1. amorphous SiO₂ with 4.1 × 10¹⁴ OH groups/cm², reaction O-H* + WF6 → O-WF5* + HF (first ligand exchange), simulation box cross-sectional area: 1.45 nm2: RPBE//r²SCAN+rVV10 (remark: not checked against measurements; one patch of a glass that a learned potential made) reactant adsorption energy (negative if bound) 0.22 eV, reaction energy from separated reactants to separated products 0.50 eV, reaction energy from separated reactants to separated products at the most favorable site found 0.22 eV, E(adsorbed products before desorption) − E(separated reactants) 0.26 eV, gaseous product desorption energy 0.24 eV